GGA-PBEsol predicts that AsNOTh2 [P2/m] has an E_form of -2.32 eV/atom.

GGA-PBEsol predicts that the (101) surface of MnFe2Co3 [P4/mmm] (10.7 Å film) has an E_surf of 3.00 J m-2.

r2SCAN+SOC gives sulfur replacing phosphorus (S_{P}) (next to 3 Nb and 3 Ti) in C2Nb3P2Ti [P3m1] (1-in-8 replacement) an electronic density of states near the Fermi level (within about 0.4 eV) of 0.302 states/eV per atom.

GGA-PBEsol gives Pt8Ru [I4/mmm] an E_form of 0.02 eV/atom.

WC predicts that a neutral Cl interstitial in Na2ScTlCl6 [R3] (40-atom cell, from the pure elements) (remark: doubtful: it includes the strain energy of another functional's geometry) has an E_form of 0.51 eV.

GGA-PBEsol predicts that Sc3SiTe2 [C2/m] has an electronic density of states near the Fermi level (within about 0.4 eV) of 0.407 states/eV per atom, a G_VRH of 44.26 GPa, an aggregate Young's modulus Y (VRH) of 110.4 GPa, an isotropic Poisson ratio (VRH) of 0.247, a longitudinal acoustic velocity (polycrystalline average) of 5.108 km s⁻¹ and a transverse sound velocity vt of the polycrystalline aggregate of 2.962 km s⁻¹.

HSE predicts that a neutral vacancy on the zinc sublattice (V_{Zn}) in LaPt2Zn4 [P4_2/mnm] (28-atom supercell) has an electronic density of states near the Fermi level (within about 0.4 eV) of 0.343 states/eV per atom.

PET-OMat-S (machine-learned potential) predicts that tellurium replacing selenium (Te_{Se}) in germanium diselenide (GeSe2) [I-42d] (1-in-32 replacement) has a ΔE_sub of 0.41 eV.

HSE gives the (100) surface plane of ordered Cd0.6Hg0.4S [Imm2] (film thickness 8.3 Å) a computed minimum vertical band gap of 2.163 eV.

MACE-MPA-0 (machine-learned potential) gives Lu4Sc2SiZn5 [Cm] a K0 of 66 GPa.

HSE predicts that a neutral vacancy on the zirconium sublattice (V_{Zr}) (site 2 of 2) in CuGaZr [Imm2] (24-atom supercell) has an electronic density of states near the Fermi level (within about 0.4 eV) of 0.518 states/eV per atom.

DFT-LDA predicts that a neutral interstitial nitrogen atom (N_{i}) in ordered LaAgSi0.5Sn0.5 [P3m1] (24-atom supercell) has an electronic density of states near the Fermi level (within about 0.4 eV) of 0.352 states/eV per atom.

DD-PBE0 predicts that bismuth replacing hafnium (Bi_{Hf}) in CHf2N4 [P-3m1] (1-in-8 replacement) (remark: doubtful: the moment doesn't fit the electron count, so bands are partly filled on this k-mesh) has a computed width of the largest electronic gap close to EF of 2.379 eV, a computed E_gap (HOMO-LUMO) of 0.000 eV, a total magnetization of the cell of 0.750 μ_B and a largest local spin magnetic moment μ_spin of 0.112 μ_B.

vdW-DF-C09 predicts that a neutral vacancy on the germanium sublattice (V_{Ge}) (next to 1 Ge and 3 Si) in GeSi2 [Amm2] (36-atom simulation cell, Ge-rich chemical potentials) (remark: doubtful: it includes the strain energy of another functional's geometry) has an E_form of 3.17 eV.

HSE gives zinc replacing indium (Zn_{In}) in indium(I) bromide (InBr) [Cmcm] (1-in-12 replacement) a total magnetization of the cell of 1 μ_B and a largest local spin magnetic moment μ_spin of 0.176 μ_B.

HSE12s predicts that the (010) surface plane of AsFe5 [Cmmm] (film thickness 17.8 Å) has a magnetic moment of 2.49 μ_B/atom.

HSE06+D3(BJ) gives a neutral Se vacancy (site 3 of 6) in TiHfTaSe6 [P3m1] (36-atom cell) an electronic density of states near the Fermi level (within about 0.4 eV) of 0.283 states/eV per atom.

r²SCAN gives the (001) surface plane of aluminum vanadate (AlVO4) [C2/m] (film thickness 6.0 Å) a computed minimum vertical band gap of 2.810 eV.

r²SCAN gives GeSi3Sn2 [P3m1] a length of lattice vector a of 4.103 Å and a c-axis lattice parameter of 20.62 Å.

GGA-PBEsol predicts that Y3Pt2Si3 [Cmcm] has a minimum optical phonon frequency ω_min at the Γ point (imaginary modes negative) of 51.59 cm-1.

r2SCAN+rVV10 gives the (010) surface plane of AlGaS2Se [Cm] (film thickness 9.3 Å) (remark: doubtful: the cells may differ in a second way, such as a distortion that only some of them made, so their differences needn't come from the stated change) an E_surf of 0.62 J m-2.

HSE predicts that zinc replacing aluminum (Zn_{Al}) (next to 8 Al and 4 Nb) in Al5NbTi2 [I4/mmm] (1-in-25 replacement) has an electronic density of states near the Fermi level (within about 0.4 eV) of 0.404 states/eV per atom.

r²SCAN gives Al2GaN3 [Cc] a length of lattice vector a of 5.404 Å, a unit cell dimension b of 9.360 Å, a c-axis lattice parameter of 5.404 Å, a density of 4.271 g/cm3, a mean nearest-neighbor separation of 1.896 Å and a β angle of the conventional unit cell of 109.5 °.

vdW-DF-cx predicts that the (110) surface of KNa2P [Fm-3m] (7.6 Å film) has a CBM depth below vacuum of 3.01 eV.